Computed values

With PBEsol on HSE06 geometries, we obtain for B on Si's site in 3C-SiC (space group F-43m) (3C polytype, charge 0, spin 1/2, about C3v symmetry, nucleus: Si with 4 C at 1.89 Å, 3.47 Å from the atom with the most spin, mean of 3 alike) (remark: the isotropic part lacks core polarization) an isotropic ²⁹Si hyperfine parameter A_iso of 3.02 MHz and an anisotropic ²⁹Si hyperfine constant b (A∥ = a + 2b) of -0.23 MHz. With PBEsol on HSE06 geometries, we obtain for a Cu_i-Zn_Si pair in diamond cubic silicon (charge 0, spin 1/2, about Cs symmetry, nucleus: Si with 4 Si at 2.36 to 2.37 Å, 2.36 Å from the atom with the most spin, mean of 2 alike) (remark: the isotropic part lacks core polarization) an isotropic ²⁹Si hyperfine parameter A_iso of -4.98 MHz and an anisotropic ²⁹Si hyperfine constant b (A∥ = a + 2b) of -3.34 MHz.